Calculations on the precursor complex for gas-phase conversion of MoO$_{2}$Br$_{2}$ and SiH(NH$_{2}$)$_{3}$ into MoH(O)$_{2}$Br and SiBr(NH$_{2}$)$_{3}$ (singlet; second reactant: a molecular model of a hydride on nitride; surface modeled: silicon nitride) with ωB97X-D3(BJ) yield a Si-Br bond distance (bond that forms during the reaction) of 3.84 Å and a Si-Br MBO (bond formed on reaction) of 0.00.
With ωB97X-D3(BJ), we obtain for the precursor complex for gas-phase conversion of MoO$_{2}$Br$_{2}$ and Si(OCH$_{3}$)(OSiH$_{3}$)$_{3}$ into MoO$_{2}$(CH$_{3}$O)Br and SiBr(OSiH$_{3}$)$_{3}$ (singlet; second reactant: a molecular model of a methoxy group; surface modeled: silica) a Si-Br bond distance (bond that forms during the reaction) of 3.50 Å and a Si-Br MBO (bond formed on reaction) of 0.00.
Calculations on the gas-phase protolysis SiBr4 + HI → SiBr3I + HBr with ωB97X-D3(BJ) yield a reacting Si-Br bond length in reactant 1 of 2.18 Å, a MBO(Si–Br) for the reacting bond in the first reactant of 1.26, a Hirshfeld partial charge on the Si atom of the first reactant of 0.25 e, a r(H-I) for the reacting bond of reactant 2 of 1.61 Å and a second-reactant Mayer bond order for the H–I bond that undergoes reaction of 0.99.